Calculations on the (010) surface of PdNiGeSi (Pmc21) (12.1 Å film) with PBE yield a density of states within about 0.2 eV of the Fermi energy of 0.425 states/eV per atom.
Calculations on a 2D sheet of NbSTe (R3m) (3-layer-thick film) with PBE+D3(BJ) yield a density of states within about 0.2 eV of the Fermi energy of 1.077 states/eV per atom.
Calculations on the ZnAuGe2(010) surface (Pmn2_1) (13.0 Å slab) with LDA yield a density of states within about 0.2 eV of the Fermi energy of 0.333 states/eV per atom.
Calculations on AlTaTe4 (P2/m) with LDA (remark: doubtful: the k-mesh, or the interpolation on it, may be too coarse) yield a density of states within about 0.2 eV of the Fermi energy of 0.339 states/eV per atom.
With PBE, we obtain for the HfVN2(11-20) surface (P-6m2) (4.5 Å slab) a density of states within about 0.2 eV of the Fermi energy of 0.825 states/eV per atom.
Calculations on TiSnS3Se (Pm) with PBE+D3(BJ) yield a density of states within about 0.2 eV of the Fermi energy of 0.234 states/eV per atom.
With PBEsol, we obtain for HfZrN2 (P4/mmm) a density of states within about 0.2 eV of the Fermi energy of 0.308 states/eV per atom and a Fermi-surface average of v_F of 10.12 10⁵ m/s.
With PBEsol, we obtain for the (001) surface of orthorhombic PtSi (Pnma) (5.9 Å film) a density of states within about 0.2 eV of the Fermi energy of 0.529 states/eV per atom.
Calculations on the (100) surface of Ta2AsP (Imm2) (10.1 Å film) with r2SCAN yield a density of states within about 0.2 eV of the Fermi energy of 0.359 states/eV per atom.
Calculations on the (100) surface of ZrRuNiSi2 (I-4m2) (5.8 Å film) with PBE yield a density of states within about 0.2 eV of the Fermi energy of 0.788 states/eV per atom.
With PBEsol, we obtain for a (001) film of TiCu2 (about 9 Å thick (on the ordered crystal's own axes)) a density of states within about 0.2 eV of the Fermi energy of 0.712 states/eV per atom.
With PBEsol, we obtain for Fe3Co (Cmmm) (remark: doubtful) a density of states within about 0.2 eV of the Fermi energy of 0.736 states/eV per atom.
Calculations on the ordered W0.6Mo0.4Si2(001) surface (Fmmm) (11.4 Å slab) with PBE yield a density of states within about 0.2 eV of the Fermi energy of 0.473 states/eV per atom.
With PBE, we obtain for the (110) surface of Heusler TiFe2Sn (Fm-3m) (10.5 Å film) (remark: doubtful) a density of states within about 0.2 eV of the Fermi energy of 0.985 states/eV per atom.
With PBEsol, we obtain for a film with its surfaces parallel to the (010) planes of ordered W0.5Mo0.5 (parent-cubic {110} orientation, with a thickness of about 9 Å) a density of states within about 0.2 eV of the Fermi energy of 0.811 states/eV per atom.
Calculations on ThRhGa (P-62m) with PBEsol yield a density of states within about 0.2 eV of the Fermi energy of 0.626 states/eV per atom.
Calculations on the Ta2NbC3(001) surface (Immm) (4.8 Å slab) with PBEsol yield a density of states within about 0.2 eV of the Fermi energy of 0.693 states/eV per atom.
With LDA, we obtain for the TiNb2Al9(100) surface (C2/m) (6.8 Å slab) a density of states within about 0.2 eV of the Fermi energy of 0.648 states/eV per atom.
With r2SCAN, we obtain for Ni2InSb (Pmn21) a density of states within about 0.2 eV of the Fermi energy of 0.350 states/eV per atom.
With r2SCAN, we obtain for the (010) surface of PdNiSi2 (P21/m) (3.4 Å film) a density of states within about 0.2 eV of the Fermi energy of 0.466 states/eV per atom.
With PBE, we obtain for ZrN (P63/mmc) a density of states within about 0.2 eV of the Fermi energy of 0.263 states/eV per atom.
Calculations on the hcp copper(0001) surface (10.6 Å slab) with PBE yield a density of states within about 0.2 eV of the Fermi energy of 0.350 states/eV per atom.
With PBE, we obtain for a (110) film of RuAl (about 8 Å thick) a density of states within about 0.2 eV of the Fermi energy of 0.876 states/eV per atom.
Calculations on Ce2NAs (R-3m) with r2SCAN (remark: doubtful) yield a density of states within about 0.2 eV of the Fermi energy of 1.190 states/eV per atom.
With optB86b-vdW, we obtain for a 2D sheet of MoReS4 (Cm) (2-layer-thick film) a density of states within about 0.2 eV of the Fermi energy of 0.465 states/eV per atom.
With PBE, we obtain for a (110) film of AgCuAl2 (about 8 Å thick, with Ni for the outermost Ag) (remark: doubtful) a density of states within about 0.2 eV of the Fermi energy of 0.427 states/eV per atom.
With rev-vdW-DF2, we obtain for ThSb2 (P4/nmm) a density of states within about 0.2 eV of the Fermi energy of 0.423 states/eV per atom.
With vdW-DF-C09, we obtain for a film with its surfaces parallel to the (100) planes of PdNi (thickness ≈ 13 Å, indexed as {111} in the underlying cubic cell, Cu substituted for the outermost Pd) a density of states within about 0.2 eV of the Fermi energy of 1.466 states/eV per atom, an electron spin polarization in an energy window around E_F of -74.72 % and a highest spin magnetic moment among all atomic sites of 0.778 μB.
Calculations on the (110) surface of NiCuAl (I4mm) (12.3 Å film) with r2SCAN yield a density of states within about 0.2 eV of the Fermi energy of 0.422 states/eV per atom.
With r2SCAN, we obtain for the Au2AgPd(11-20) surface (P-6m2) (7.2 Å slab) a density of states within about 0.2 eV of the Fermi energy of 0.489 states/eV per atom.
Calculations on the CoNiGeSi(100) surface (P2_1) (4.5 Å slab) with LDA yield a density of states within about 0.2 eV of the Fermi energy of 0.734 states/eV per atom.
With PBEsol, we obtain for a film with its surfaces parallel to the (001) planes of AuCuFe2Bi2 (ca. 8 Å thick) a density of states within about 0.2 eV of the Fermi energy of 1.121 states/eV per atom, an electron spin polarization in an energy window around E_F of -68.46 % and a highest spin magnetic moment among all atomic sites of 2.721 μB.